First-principles data

| Crystal | Symmetry | Case | Theory | Remark | Result |
|---|---|---|---|---|---|
| Al–As bond cleavage in Al(OH)₂(H₂O)-AsH₂ (a cluster model of AlAs) by H₃PO₄ in aqueous solution | - | with 3 extra explicit water molecules and 1 M etchant, route where the new group first attaches to the metal | ωB97M-V/SMD//B3LYP-D4 | this method missed its lab check; includes the metal's uptake of water; the metal may hold too few waters | electronic energy of the reactant complex relative to the separated reactants -99.5 kJ/mol; electronic energy of the first transition state relative to the separated reactants (Al-O forms) -53.7 kJ/mol; electronic energy of the first intermediate relative to the separated reactants (with the bond whole and a new group other than water on the metal) -84.0 kJ/mol; electronic energy of the second transition state relative to the separated reactants (2 H transfers) -65.7 kJ/mol; electronic energy of the second intermediate relative to the separated reactants (with the bond whole and a new group other than water on the metal) -132.7 kJ/mol; electronic energy of the third transition state relative to the separated reactants (H transfer) -71.2 kJ/mol |
| HCHO* → CH₂* + O* step on an Ir(111) slab with 2.5 Me-amd per nm² already adsorbed | - | 1.61 nm² cell, Me-amd: N,N'-dimethylacetamidinate | RPBE//rev-vdW-DF2 | not checked against measurements | reaction energy (each species adsorbed separately) -0.02 eV |
| germanium | - | N–Al defect pair (N_Ge–Al_Ge), at the measured lattice, charge -1, spin 1/2, about Cs symmetry, nucleus: N with 1 Al at 1.90 Å and 2 Ge at 1.94 to 1.95 Å, part of the defect, 2.87 Å from the atom with the most spin | HSE06 | this charge is never the stable one; the sign means little, as η is near 1 | quadrupole coupling eQVzz/h of ¹⁴N -2.71 MHz; field-gradient asymmetry η 0.97 |
| extra Mn atom in organosilicate low-k glass (SiCOH) with one methyl group bonded to each Si | - | q = +2 e, Fermi level in mid-gap, arithmetic mean over the global-minimum sites of the cells | PBEsol on r2SCAN geometries | not checked against measurements; the glass is a bond-switching model | solution energy (against bulk Mn) 4.03 eV; solution energy (against a free Mn atom) -0.52 eV |
| GaF₃ + CH₃SH → Ga(CH₃S)F₂ + HF (gas-phase protonolysis) | - | - | CCSD(T)//ωB97X-D3(BJ) | - | reaction enthalpy at 298 K -19.0 kJ/mol |
| elementary step CH₃CH₂I* → C₂H₅* + I* on PF₃-covered Mo(110) with 3.6 preadsorbed PF₃ per nm² | - | 1.12 nm² surface supercell | harmonic transition-state theory on rev-vdW-DF2 | this method missed its lab check on clean surfaces' barriers; further bonds break past the saddle | log10 of the forward rate constant in s⁻¹ (200 °C) 12.1; log10 of the forward rate constant in s⁻¹ (300 °C) 12.2; log10 of the forward rate constant in s⁻¹ (400 °C) 12.3; log10 of the backward rate constant in s⁻¹ (300 °C, per site at unit coverages) -5.2 |
| bare Ru(0001) slab | - | C atom (in C14H18Ru; bonded to H and 2 C, and to Ru of the surface; C-C 1.44 Å, C-surface Ru 2.26 Å; one of 2 alike) of reacted Ru(EtCp)2 (rearranged), adsorbate coverage of 0.99 per nm² | r2SCAN on r2SCAN+rVV10 geometries | other products may be lower | Bader charge of C (ground state) -0.14 e; Bader charge of C (with the core hole, counting its charge) -1.22 e; adsorbate's gain of Bader electrons with the core hole (which overstates the charge transfer) 0.84; range of the initial-state C 1s shifts over the like atoms (highest less lowest) 0.22 eV |
| a-Si₄O₅N₂ | - | reaction Si-N + HCl → Si-Cl + H-N of one molecule with one Si-N bond, for one 1.62 Å Si–N bond chosen for its low-energy transition state, attacked Si coordinated by 4 N, leaving N by 2 Si, Si–N–Si angle 142° | PBE0-D3(BJ) on r2SCAN+rVV10 geometries | not checked against measurements; a learned potential made the glass | energy of the molecule beside the bond before it reacts (relative to the free gas and the empty glass) -0.43 eV |
| 4H-carborundum | P6₃mc | Mo-for-Si substitution, 4H polytype, charge -1, spin 3/2, on the quasi-cubic site of Si, about Cs symmetry, nucleus: Mo with 4 C at 2.05 to 2.09 Å, part of the defect and with the most spin | HSE06 | - | net spin on the atom (in its Voronoi cell) 1.949 electrons; net s spin on the atom (in its PAW sphere) 0.010 electrons; net p spin on the atom (in its PAW sphere) 0.010 electrons; net d spin on the atom (in its PAW sphere) 1.595 electrons |
| Si(100)-2×1 surface saturated with H–Si–Si–OH dimers, all oriented the same way within a row | - | Al atom (bonded to 3 N, and to O of the surface) of intact adsorbed Al(NMe2)3, adsorbate coverage of 0.85 per nm² | r2SCAN ΔSCF on r2SCAN+rVV10 geometries | its lab check passed, but had no case like this; the surface is metastable, as it has a lower form; its calibration, in a metal, may not carry over; at best metastable, as a reacted form is lower | core-level Al 2p3/2 binding energy (from the vacuum level of the adsorbate-free surface, calibrated to one measured line) 77.48 eV |
| amorphous In-Ga-Zn-O (In:Ga:Zn = 2:3:1) | - | O atom (bonded to 3 In and 1 Zn; to 2 In and 1 Ga without the defect; 2.79 Å from the defect) at interstitial H (charge -1; as a hydroxyl; nearest metals In at 2.6 Å, Ga at 2.6 Å, In at 2.7 Å, Ga at 2.8 Å and In at 2.8 Å) | r2SCAN | such values missed their lab check; a learned potential made the glass; metals trap two of the electrons, and in HSE06 such forms are almost never as stable as charge +1; includes a lasting rearrangement of the glass | quadrupole coupling C_Q of ¹⁷O -3.54 MHz; field-gradient asymmetry η 0.21 |
| an O vacancy with added N near the interface of amorphous SiO2 on monolayer MoS2 | - | 1.8 Å into the amorphous SiO2 from interface 1 | HSE06+D3(BJ) | one site in one model; includes a wider rearrangement of the stack; not checked against measurements | binding energy (positive if bound) relative to a free N atom (Fermi level at the VBM of monolayer MoS2) 4.41 eV |
| elementary step Rh(cyclo[C(CH₂)CHCHCHCH])(CHD)* → Rh(CHD)* + cyclo[C(CH₂)CHCHCHCH]* over Rh(100) | - | chd: 1,3-cyclohexadiene | r2SCAN+rVV10//rev-vdW-DF2 | the same calculation in rev-vdW-DF2 missed its lab check; an adsorbate's ring lies on the surface, and has nearly left its metal | activation barrier from the adsorbed reactant 0.13 eV |
| monoclinic zirconium oxide | - | Co-for-Zr substitution, charge 0, spin 5/2, about C1 symmetry, nucleus: Zr with 7 O at 2.05 to 2.26 Å, 3.8 Å from the atom with the most spin | DD-PBE0 on HSE06 geometries | hardly checked against measurements for such a metal; the isotropic part lacks core polarization | axial ⁹¹Zr hyperfine coupling b (A∥ = a + 2b) -0.61 MHz |
| cobalt metal | Fm3̄m | He–vacancy complex, ferromagnetic, He in a vacancy with 12 Co neighbours, vacancy formation energy included, referenced to He gas | RPBE | not checked against measurements | solution energy (without zero-point energy) 3.80 eV; solution energy (with zero-point energy) 3.88 eV |
| BPSG with an atomic ratio B:P:Si = 3:2:14 (modeled as Si₂₈B₆P₄O₇₅) | - | reaction B-O + CH3OH → B-OCH3 + H-O of one molecule with one B-O bond, activated complex at one representative 1.36 Å bond, target B linked to 3 O, leaving-group O linked to 1 B and 1 Si at 124° to that bond | r2SCAN+rVV10 | the glass is a bond-switching model | imaginary wavenumber with the rest of the glass held still 939 cm-1; distance from the attacked B to the leaving O 1.64 Å; distance from the attacked B to the molecule's O 1.56 Å; distance from the molecule's O to the transferred H 1.29 Å; distance from the leaving O to the transferred H 1.15 Å |
| amorphous InGaO_x (In/Ga = 2/1) | - | O atom (bonded to 3 In and 1 Ga; to 2 In and 1 Ga without the defect; 3.39 Å from the defect) at interstitial H (charge -1; as a hydroxyl; nearest metals Ga at 2.4 Å, In at 2.5 Å, In at 2.7 Å, In at 2.9 Å and In at 3.0 Å) | r2SCAN | not checked against measurements; a learned potential made the glass; the structure isn't a minimum in HSE06; it may ionize in a larger cell; metals trap two of the electrons, and in HSE06 such forms are almost never as stable as charge +1; without the cell's charged background, about 0.2 eV higher per unit of positive charge; with the core hole its sign may differ | initial-state O 1s binding-energy shift (relative to its element's mean in the defect-free film) 0.14 eV; initial-state O 1s binding-energy shift (relative to the same atom without the defect) 0.29 eV |
| tetragonal strontium titanium oxide | I4/mcm | Co-for-Ti substitution, charge 0, spin 1/2, about C1 symmetry, nucleus: O with 1 Ti at 1.92 Å, 1 Co at 1.94 Å and 4 Sr at 2.67 to 2.78 Å, 1.94 Å from the atom with the most spin | PBEsol on HSE06 geometries | some of the distortion may be the host's own | isotropic ¹⁷O hyperfine coupling a -1.33 MHz; axial ¹⁷O hyperfine coupling b (A∥ = a + 2b) -4.42 MHz; quadrupole coupling eQVzz/h of ¹⁷O -4.34 MHz; net spin on the atom (in its Voronoi cell) 0.019 electrons |
| Mn at the CSL interface of Rh(111) with two graphene layers | - | one solute in every 0.81 nm², 13:16 surface cells coincident, 13.9° twist, graphene lattice strained by -1.6% and -1.6% | r2SCAN+rVV10 | not checked against measurements; an idealized interface, with no sites tried inside the graphene; the host has moments that may be an artifact | free-surface segregation energy from a substitutional site in bulk Rh (negative if bound) (solute on the graphene fracture surface) 3.94 eV |
| aluminium nitride | - | Si–Li defect pair (Si_Al–Li_Al), charge 0, spin 1/2, about C1 symmetry, nucleus: N with 4 Al at 1.89 to 1.91 Å, 2.89 Å from the atom with the most spin | DD-PBE0 on HSE06 geometries | - | isotropic ¹⁴N hyperfine coupling a 3.37 MHz; axial ¹⁴N hyperfine coupling b (A∥ = a + 2b) 2.44 MHz; quadrupole coupling eQVzz/h of ¹⁴N 0.21 MHz; net spin on the atom (in its Voronoi cell) 0.042 electrons |
| osmium monosilicide | Pm3̄m | - | PBEsol on rescaled r2SCAN geometries | not checked against measurements | bulk ballistic conductance per area at 300 K (along [110]) 0.470 ×10¹⁵ S/m² |
| CuAu-I ordered InGaAs2 | P-4m2 | C on As's site next to Te on As's site, In and Ga in alternate (001) planes (the real alloy is mostly random), charge 0 | r2SCAN | - | Bader charge of Ga (one atom 1.3 Å from the defect's centre) 0.82 e; Bader charge of In (mean over 2 atoms 3.0 Å from the defect's centre) 0.82 e; Bader charge of As (mean over 2 atoms 3.3 Å from the defect's centre) -0.70 e; Bader charge of In (mean over 2 atoms 3.6 Å from the defect's centre) 0.69 e; Bader charge of Ga (one atom 3.9 Å from the defect's centre) 0.83 e; Bader charge of Ga (one atom 4.6 Å from the defect's centre) 0.66 e |
| tantalum mononitride | P6̄m2 | Rh diffusion via vacancies, substitutional on the N site, paired with V_N | PBEsol on r2SCAN geometries | the same calculation in r2SCAN missed its lab check | activation energy of diffusion at a fixed vacancy concentration 2.75 eV |
| hafnium dioxide | Pca2₁ | vacancy–Y defect pair (V_O–Y_Hf), charge-state-specific ground-state geometry | r2SCAN | not checked against measurements | relaxation volume (charge -1, Fermi level at the valence band top) 4.9 Å³; relaxation volume (charge -1, Fermi level at the conduction band bottom) 3.2 Å³; slope of the formation energy with tensile biaxial strain in the (001) plane (charge -1, Fermi level at the valence band top) -104 meV/%; slope of the formation energy with tensile strain under uniaxial stress along [100] (charge -1, Fermi level at the valence band top) -4 meV/% |